First-principles data

crystal	space group	system	method	remark	directionally averaged hole effective mass (harmonic mean) [m0]
HgSbSeS2	-	2D sheet	GLLB-SC	-	0.574
Hf2SSe3	Pm, #6	2D sheet, 3 monolayers	r2SCAN+rVV10	-	0.210
CdInAlO4	R3m, #160	-	DFT (PBEsol)	-	2.734
TaNb3O10	P1, #1	-	WC	-	4.118
MgHf2O5	Cmcm, #63	-	DFT (PBEsol)	doubtful	1.005
WMoO6	Pmn21	sheet, 1 layer	rev-vdW-DF2	-	1.207
Sc3Ga2N5	I4/mmm, #139	-	DFT (r2SCAN)	-	0.330
YInN2	P3m1, #156	-	DFT (PBEsol)	-	2.470
CeZrO2S2	R3m	sheet, 1 layer	SCAN	doubtful	0.740
MgZnRh4O8	F-43m, #216	-	revPBE	-	2.450
wurtz-stannite Cu2MnSiS4	-	-	DFT (r2SCAN)	doubtful	0.737
InGaS2	P63mc, #186	2D sheet, 2 monolayers	optB88-vdW	doubtful	3.784
SnSi2Ge3	Imm2, #44	-	PW91	doubtful: the gap is so narrow that the bands may be inverted	0.079
AlInSc2O6	R3, #146	-	DFT (PBEsol)	doubtful	1.792
WTeO6	P21, #4	-	DFT (PBEsol)	doubtful	1.441
Ba2CaZr3O9	Amm2, #38	-	DFT (PBEsol)	doubtful	1.293